Simulation summary

compound  space group  system  theory  remark  result
wurtzite AlN  P63mc  Mo on Al's site, in its lowest form at each charge  DD-r²SCAN  the spin is unsure; not checked against measurements  transition level ε(0/1-) measured from the VBM 4.74 eV; pressure coefficient of ε(0/-1) − E<sub>V</sub> 23 meV/GPa; pressure coefficient of E<sub>C</sub> − ε(0/-1) 20 meV/GPa
α-alumina  #167  ruthenium-on-aluminum substitution (Ru<sub>Al</sub>)  r²SCAN with HSE06 band edges  less sure for a partly filled d or f shell; the host's gap may be too narrow  transition level ε(2+/1+) measured from the VBM 1.82 eV; transition level ε(2+/1+) measured down from the CBM 6.29 eV; transition level ε(1+/0) measured from the VBM 2.99 eV; transition level ε(1+/0) measured down from the CBM 5.12 eV; transition level ε(0/1-) measured from the VBM 4.54 eV; transition level ε(0/1-) measured down from the CBM 3.57 eV
c-boron arsenide  -  nickel-on-boron substitution (Ni<sub>B</sub>)  DD-RSH-CAM  less sure for a partly filled d or f shell; this method missed its lab check  transition level ε(1+/0) measured from the VBM 0.13 eV; transition level ε(1+/0) measured down from the CBM 1.67 eV; transition level ε(0/1-) measured from the VBM 0.51 eV; transition level ε(0/1-) measured down from the CBM 1.29 eV
monoclinic hafnium oxide  -  molybdenum in an interstitial position (Mo<sub>i</sub>), spin-polarized, total moment 2 μB at charge state +4 and 1 μB at charge state +3  r2SCAN  the spin is unsure; an unsure charge correction; this method missed its lab check  transition level ε(4+/3+) measured from the VBM 1.29 eV; transition level ε(4+/3+) measured down from the CBM 3.29 eV
C-type Y₂O₃  -  manganese-on-yttrium substitution, Wyckoff 8a site, 6-fold coordinated by O, mean neighbour distance 2.28 Å  r²SCAN with HSE06 band edges  less sure for a partly filled d or f shell; the host's gap may be too narrow; this method missed its lab check  transition level ε(1+/0) measured from the VBM 2.46 eV; transition level ε(1+/0) measured down from the CBM 3.19 eV; transition level ε(0/1-) measured from the VBM 3.06 eV; transition level ε(0/1-) measured down from the CBM 2.59 eV
t-zirconia  -  molybdenum in an interstitial position (Mo<sub>i</sub>)  r²SCAN with HSE06 band edges  a lower state may be missing; less sure for a partly filled d or f shell; an unsure finite-size correction; the host's gap may be too narrow  transition level ε(3+/2+) measured from the VBM 2.65 eV; transition level ε(3+/2+) measured down from the CBM 3.06 eV
zircon-type hafnium silicate  -  magnesium-on-hafnium substitution (Mg<sub>Hf</sub>)  HSE06  the host's gap may be too narrow  transition level ε(0/2-) measured from the VBM 1.18 eV; transition level ε(0/2-) measured down from the CBM 6.04 eV
4H-silicon carbide  -  hydrogen in an interstitial position (H<sub>i</sub>), overall spin moment 1 μB when the defect charge is 0, 0 μB when it is -1, metastable arrangement when it is -1  HISS  one charge is never the lowest (negative U); this method missed its lab check  transition level ε(0/1-) measured from the VBM 1.51 eV; transition level ε(0/1-) measured down from the CBM 2.17 eV
bixbyite In2O3  Ia-3  interstitial F  DD-RSH-CAM  a lower state may be missing; the carriers may be the host's own; a charge may not be stable; the host's gap may be too wide; this method missed its lab check  transition level ε(1+/0) measured from the VBM 1.09 eV; transition level ε(1+/0) measured down from the CBM 2.59 eV
silicon (Si)  -  indium–vacancy pair (In<sub>Si</sub>–V<sub>Si</sub>), spin-polarized, total moment 2 μB at charge state -1 and 1 μB at charge state -2  HISS  it has rearranged away from the named sites; the spin is unsure; this method missed its lab check  transition level ε(1-/2-) measured from the VBM 1.36 eV; transition level ε(1-/2-) measured down from the CBM 0.06 eV
La interstitial in a-SiOCN with 11% H  -  mean of per-cell minimum-energy sites  r2SCAN  not checked against measurements; the glass is a bond-switching model  transition level ε(3+/1+) measured from the VBM 0.86 eV
cubic dysprosium oxide  -  carbon in an interstitial position (C<sub>i</sub>)  DD-RSH-CAM  a lower state may be missing; a charge may not be stable; the host's gap may be too wide; this method missed its lab check; 4f levels left out  transition level ε(1+/0) measured from the VBM 4.57 eV; transition level ε(1+/0) measured down from the CBM 2.17 eV; transition level ε(0/1-) measured from the VBM 4.63 eV; transition level ε(0/1-) measured down from the CBM 2.10 eV
InAl<sub>7</sub>N<sub>8</sub>  #8  titanium-on-aluminum substitution (Ti<sub>Al</sub>), ordered alloy, Wyckoff position 4b, coordinated by 4 N at an average distance of 1.90 Å  DD-RSH-CAM  less sure for a partly filled d or f shell; this method missed its lab check  transition level ε(1+/0) measured from the VBM 3.57 eV; transition level ε(1+/0) measured down from the CBM 1.65 eV
gallium nitride (GaN)  -  oxygen in an interstitial position (O<sub>i</sub>), overall spin moment 1 μB when the defect charge is -1, 0 μB when it is -2, metastable arrangement when it is -1  r2SCAN  one charge is never the lowest (negative U); this method missed its lab check  transition level ε(1-/2-) measured from the VBM 1.33 eV; transition level ε(1-/2-) measured down from the CBM 1.04 eV
an adatom of N on free-standing monolayer 2H-MoSe2  -  -  r²SCAN+rVV10 + spin-orbit coupling  the same atoms are lower as another defect; such values missed their lab check  transition level ε(1+/0) measured from the VBM -0.10 eV; transition level ε(1+/0) measured down from the CBM 1.57 eV; Fermi-level position of the +1/0 charge-state transition, with the vacuum level as zero -5.58 eV; transition level ε(0/1-) measured from the VBM 1.25 eV; transition level ε(0/1-) measured down from the CBM 0.21 eV; Fermi-level position of the 0/-1 charge-state transition, with the vacuum level as zero -4.23 eV
zinc-blende ZnSe  F-43m  W on Zn's site  DD-RSH-CAM  spin-orbit coupling matters here, and is left out; less sure for a partly filled d or f shell  transition level ε(2+/1+) measured from the VBM 1.35 eV; transition level ε(2+/1+) measured down from the CBM 1.73 eV; transition level ε(1+/0) measured from the VBM 2.15 eV; transition level ε(1+/0) measured down from the CBM 0.93 eV